Compound  Space group  Theory  Result
H3 Li2 Rb1  #139  r²SCAN  formation energy from the elements -0.4 eV/atom
NiGeF6  R-3  r2SCAN+U  net spin moment 0.0 μ_B/atom
S2 Sb1 Se1 Sn4  #10  r2SCAN+rVV10  N(E_F) with SOC 0.34 per eV per atom
Cl1 Zr1  #166  r2SCAN+rVV10  V_zz(Zr) -0.82 ×10²¹ V/m²; quadrupole asymmetry parameter for zirconium 0.00; magnitude of the Zr quadrupole coupling constant 3.50 MHz; highest ν_NQR(Zr) 1.05 MHz; V_zz(Cl) 0.65 ×10²¹ V/m²; quadrupole asymmetry parameter for chlorine 0.00
Ga1 Mg5 Zn1  #123  r²SCAN  electronic DOS at the Fermi energy 0.35 per eV per atom
Br6 Pu1 Rb2  #225  r2SCAN+U  mean Bader charge on rubidium atoms 0.89 e; mean Bader charge on plutonium atoms 2.08 e; mean Bader charge on bromine atoms -0.64 e
Co1 O2  #62  HSE  calculated smallest valence-to-conduction band separation at the same k-point 1.79 eV
Cs1 K1 Na2 Se2  #99  HSE  calculated smallest valence-to-conduction band separation at the same k-point 2.99 eV; calculated band gap with SOC 2.76 eV; calculated direct band gap with SOC 2.86 eV
Ca2 Pd3  #71  r²SCAN  elastic constant C11 149 GPa; elastic constant C12 86.4 GPa; elastic constant C13 34.3 GPa; elastic constant C22 141 GPa; elastic constant C23 45.9 GPa; elastic constant C33 113 GPa
Au1 Rh2 Zn3  #123  r²SCAN  plasma energy 5.33 eV; v_F,rms 7.80 ×10⁵ m/s; ρ_0λ product 14.1 ×10⁻¹⁶ Ω m²; lowest plasma frequency ω_p 4.69 eV; max. plasma freq. 5.63 eV; product of resistivity and electron mean free path along the most favourable axis 12.3 ×10⁻¹⁶ Ω m²
Au8 Ca1  #139  r²SCAN  (ρλ)_max (worst transport axis) 14.1 ×10⁻¹⁶ Ω m²
Cu4 In1 La2 Zn3  #115  r²SCAN  hyperbolic bandwidth 0.00 eV; interband ε_2 averaged over 800–2500 nm 47